Calculated properties

Within ωB97M-V/SMD//B3LYP-D4, the first transition state in the aqueous cleavage of the In-P bond of In(OH)2(H2O)-PH2 (a cluster model of InP) by acetic acid (3 further explicit waters, etchant at 1 mol/L, a path on which the metal first binds the new group; at this point: In-O forms) is found to have a In-P Wiberg bond order (bond to the leaving group) of 0.95, an intrinsic atomic orbital charge on the central In of 1.35 e, an intrinsic atomic orbital charge on the leaving P of -0.23 e and a In-O Wiberg bond order (forming bond) of 0.11.